DFT results

r²SCAN gives an N vacancy with added 2 F near the interface of pseudomorphic Al0.25Ga0.75N on GaN(0001) (1.6 Å into the GaN from interface 1, the Ga face, (0001), of GaN against Al0.25Ga0.75N) (remark: one site in one model; not checked against measurements) a binding energy (positive if bound) relative to 2 separate atoms of interstitial F 5.1 Å into the GaN (Fermi level at the VBM of GaN) of 9.48 eV, a binding energy (positive if bound) relative to 2 separate atoms of interstitial F 5.1 Å into the GaN (Fermi level at mid-gap of GaN) of 7.12 eV and a binding energy (positive if bound) relative to 2 separate atoms of interstitial F 5.1 Å into the GaN (Fermi level at the CBM of GaN) of 4.76 eV.